At the r²SCAN level, GaS$_{8}$Ti$_{5}$ (C2/m) shows a shortest Ti–S bond length of 2.39 Å and a shortest Ga–S bond length of 3.32 Å. At the r²SCAN level, Au$_{2}$Pd$_{7}$Y$_{3}$ (R$\bar{3}$m) shows a mean net atomic charge of Y from Bader analysis of 1.77 e, a mean net atomic charge of Pd from Bader analysis of -0.59 e and a mean net atomic charge of Au from Bader analysis of -0.59 e. At the r²SCAN level, Mg$_{2}$N$_{4}$TaZr (P2/m) shows a formation enthalpy of -1.4 eV atom⁻¹. At the r2SCAN+rVV10 level, CaCo (R$\bar{3}$m) shows an absorption cross section per unit volume of a small sphere in water from 400 to 700 nm of 25 μm²/μm³ and an absorption cross section per unit volume of a small sphere in water from 700 to 1350 nm of 8.1 μm²/μm³. At the r²SCAN level, Zr3Cu (Imm2) shows a formation enthalpy of 0.0 eV atom⁻¹. According to r²SCAN, AcF$_{7}$Rb$_{3}$ (Cm) has a calculated electronic band gap of 0.0 eV. At the r²SCAN level, TaNbVW (F-43m) shows an incompressibility of 193 GPa. According to r²SCAN, BaO$_{4}$Pu (Pbcm) has a magnetic polarization J of 0.25 T. At the r2SCAN+rVV10 level, Pd$_{2}$S$_{3}$ (Cmcm) shows a mean net atomic charge of Pd from Bader analysis of 0.34 e and a mean net atomic charge of S from Bader analysis of -0.23 e. According to r²SCAN, AuMg$_{3}$ (P$\bar{3}$c1) has a PDOS(E$_{F}$) of gold 5d orbitals per eV per atom of Au of 0.026. At the r²SCAN level, Ca$_{2}$IrP$_{2}$ (C2/m) shows an elastic stiffness constant C$_{11}$ of 125 GPa, an elastic stiffness constant C$_{12}$ of 47.8 GPa, an elastic stiffness constant C$_{13}$ of 68.0 GPa, an elastic stiffness constant C$_{22}$ of 167 GPa, an elastic stiffness constant C$_{23}$ of 45.6 GPa and an elastic stiffness constant C$_{33}$ of 119 GPa. According to r2SCAN shifted to the HSE06 gap, HgO$_{7}$P$_{2}$Zn (C2) has a 589 nm refractive index for polarization 29° off the c-axis of 1.75, a n$_{b}$(589 nm) of 1.81 and an index of refraction at 41° to the a-axis for a wavelength of 589 nm of 1.82. According to HSE, Cs$_{2}$F$_{6}$LiPd (C2/m) has a calculated minimum vertical gap between the valence and conduction bands of 2.56 eV. According to r2SCAN shifted to the HSE06 gap, K3TeO3F3 (R3) has a direct absorption edge (α = 1 μm⁻¹) of 4.97 eV, a calculated excess of the optical onset over the energy gap of 0.24 eV, a direct absorption edge (α = 10 μm⁻¹) of 5.94 eV, a direct contribution to the absorption coefficient at 589 nm of 0.00 per μm and a theoretical maximum power conversion efficiency of a 0.5 μm thick solar cell from direct absorption of 0.0 %. According to r²SCAN, Cu$_{2}$GaSc (P6$_{3}$/mmc) has an interband ε$_{2}$ averaged over 800–2500 nm of 31. According to r²SCAN, Ca$_{2}$PdRuSn$_{4}$ (Amm2) has an ε″ (interband, 0.5 eV) of 59, an ε″ (interband, 0.75 eV) of 35, an ε″ (interband, 1 eV) of 25, an ε″ (interband, 1.25 eV) of 22, an ε″ (interband, 1.5 eV) of 16 and an ε″ (interband, 2 eV) of 15.